{"compound": "Ag₅Bi₄S₉", "space_group": "I4/mmm, No. 139", "method": "r2SCAN+rVV10", "ρ_calc [g/cm^3]": 7.13, "formation energy with respect to competing phases [meV/atom]": 43, "crystal binding energy relative to isolated atoms [eV per atom]": 3.25, "electronic density of states at the Fermi level N(EF) [per eV per atom]": 0.31}
{"compound": "Ga₂Si₂O₇", "space_group": "Fdd2, No. 43", "method": "r²SCAN", "ρ_calc [g/cm^3]": 4.28, "crystal binding energy relative to isolated atoms [eV per atom]": 5.71}
{"compound": "(NO₂)₈(PBrF₅)(PF₆)₇", "space_group": "Cm, No. 8", "system": "without spin polarization", "method": "HSE06+D3", "ρ_calc [g/cm^3]": 2.52}
{"compound": "Sr₂CaZnGaAsO₄", "space_group": "P2₁/m, No. 11", "method": "r²SCAN", "ρ_calc [g/cm^3]": 5.16, "formation energy with respect to competing phases [meV/atom]": 58, "crystal binding energy relative to isolated atoms [eV per atom]": 4.67}
{"compound": "Hf4Ta2PbB8Bi", "space_group": "Imm2", "method": "r²SCAN", "ρ_calc [g/cm^3]": 11.75, "crystal binding energy relative to isolated atoms [eV per atom]": 6.77, "electronic density of states at the Fermi level N(EF) [per eV per atom]": 0.245}
{"compound": "Mn₁₆O₄₈BrCl₁₅", "space_group": "Pm, No. 6", "method": "HSE06+D3", "ρ_calc [g/cm^3]": 2.64}
{"compound": "CuMgInTe₃", "space_group": "Cm, No. 8", "method": "r2SCAN+rVV10", "ρ_calc [g/cm^3]": 5.22, "formation energy with respect to competing phases [meV/atom]": 27, "crystal binding energy relative to isolated atoms [eV per atom]": 3.22}
{"compound": "NaSbOF₄", "space_group": "C2/c, No. 15", "method": "r2SCAN+rVV10", "ρ_calc [g/cm^3]": 3.98, "formation energy with respect to competing phases [meV/atom]": -2, "crystal binding energy relative to isolated atoms [eV per atom]": 4.04}